Calculated properties

formula & system & functional & remark & result \\
\hline
SiBr$_3$N(CH$_3$)$_2$–MoSi$_2$(110) adsorption system (tetragonal substrate, molybdenum/silicon surface termination) & - & optB88-vdW//rev-vdW-DF2 & the same calculation in rev-vdW-DF2 missed its lab check; an adsorbate has partly split & ΔE$_{ads}$ (negative for stable adsorption) -2.33 eV; formation energy with gas-phase CH$_4$, NH$_3$, SiH$_4$, HBr and H$_2$ molecules as reference -3.41 eV \\
amorphous indium gallium zinc oxide with an atomic ratio of In:Ga:Zn = 4:1:1 & In atom (neighbours O at 2.05, 2.15, 2.33, 2.40 and 2.52 Å; H at 1.77 Å; nearest metal Zn at 3.18 Å; 1.77 Å from the defect) at an O vacancy holding one H (charge -1; as H on metal; the missing O was bonded to 2 In, 1 Ga and 1 Zn; nearest metals Zn at 2.0 Å, In at 2.2 Å, In at 2.3 Å, Ga at 2.5 Å and Ga at 3.3 Å) & DFT-r2SCAN & such values missed their lab check, which had only other elements; a learned potential made the glass; it may ionize in a larger cell; metals trap two of the electrons, and in HSE06 such forms are almost never as stable as charge +1 & ¹¹⁵In NMR quadrupolar coupling parameter C_Q -456 MHz; EFG asymmetry parameter η 0.35 \\
α-cristobalite SiO2(101) with 4.9 single silanols per nm² & reaction O-WF5* + H2 → O-WHF4* + HF (co-reactant's ligand exchange; following O-H* + WF6 → O-WF5* + HF; the grafted W is bonded to one O of the surface), 1.63 nm² cell & rev-vdW-DF2//r2SCAN+rVV10 & not checked against measurements & adsorption energy prior to reaction, negative for binding -0.07 eV; overall reaction energy, from separated reactants to separated products 1.58 eV; E(adsorbed products) − E(separated reactants), before desorption 1.08 eV; desorption energy of the gas-phase product 0.51 eV \\
amorphous In$_2$O$_3$ & In atom (neighbours O at 2.05, 2.12, 2.16, 2.18 and 2.20 Å; nearest metal In at 3.17 Å; 2.13 Å from the defect) at an O vacancy (charge +2; the missing O was bonded to 4 In; nearest metals In at 2.1 Å, In at 2.1 Å, In at 2.6 Å, In at 3.0 Å and In at 3.5 Å) & HSE06 on r2SCAN geometries & such values missed their lab check, which had only other elements; a learned potential made the glass & ¹¹⁵In NMR quadrupolar coupling parameter C_Q 221 MHz; EFG asymmetry parameter η 0.82 \\